Simulation summary

[r2SCAN] ScNiC2 (space group Amm2): calculated density = 5.01 g/cm3, ΔE vs. competing phases = -12 meV atom⁻¹, cohesive energy E_c = 6.37 eV atom⁻¹, DOS at E_F = 0.29 per eV per atom
[r2SCAN] Ba2MnZnSb2F2 (space group P-4m2): computed E_g = 1.12 eV
[PBEsol] L12 Mn3Pt: phonon-limited electrical resistivity at 300 K in the lowest-resistivity direction = 13.20 micro-ohm cm, mean spin polarisation of the phonon-limited current = -6 %, magnitude of the average transport spin polarization (electron–phonon scattering only) = 6 %, maximum current spin polarization in any direction (electron–phonon scattering only) = 14 %
[HSE06] KFeSeS (space group C2): computed E_g = 2.25 eV
[PBEsol] Na2MgSiS4 (space group Pc): piezoelectric coefficient e_33 along the direction of its maximum = 0.65 C/m2, largest squared coupling factor of the longitudinal thickness mode = 14.2 %, highest piezoelectric coupling k² for thickness-shear vibration = 32.0 %, maximum effective transverse piezoelectric coefficient e31,f = 0.95 C/m2, largest ratio of the squared effective piezoelectric coefficient e31,f to the absolute permittivity = 12.0 GPa
[r2SCAN] B11 TiAg (space group P4/nmm): calculated density = 7.55 g/cm3, ΔE vs. competing phases = -11 meV atom⁻¹, cohesive energy E_c = 3.83 eV atom⁻¹, DOS at E_F = 0.33 per eV per atom
[r2SCAN] double perovskite Bi2FeCrO6: ΔE_f = -1.65 eV atom⁻¹
[r2SCAN] YNb7Zn2 (space group P4/mmm): calculated density = 7.85 g/cm3, ΔE vs. competing phases = 69 meV atom⁻¹, cohesive energy E_c = 5.26 eV atom⁻¹, DOS at E_F = 1.24 per eV per atom